formula & symmetry & functional & E$_{form}$ [eV per atom] \\
\hline
Y$_{5}$Co$_{2}$Rh & I4/mcm & r²SCAN & -0.27 \\